Calculated properties

crystal  case  theory  remark  X-ray absorption onset E_onset at the O K edge (0.25 Mb criterion) [eV]  centre of gravity of the oxygen K-edge X-ray absorption spectrum over 528–548 eV [eV]  energy of the 1st of 2 peaks in the oxygen K-edge X-ray absorption spectrum [eV]  E_peak (O K-edge XAS, 2nd of 2 peaks) [eV]
InGaZnO₄ in the amorphous state  O atom (neighbours Ga at 1.87 Å (which has 4 O), Zn at 2.09 Å (3 O), In at 2.09 Å (6 O); 3.26 Å from the defect) at an O vacancy (charge 0; the missing O was bonded to 2 Ga and 1 Zn; nearest metals Ga at 2.3 Å, Zn at 2.7 Å, Ga at 3.1 Å, Ga at 3.2 Å and Zn at 3.5 Å), 1 eV line broadening, absolute energy scale set by the measured peak of ZnO  r²SCAN with a full core hole  such values missed their lab check; a learned potential made the glass; includes a lasting rearrangement of the glass  531.62  538.29  533.8  538.8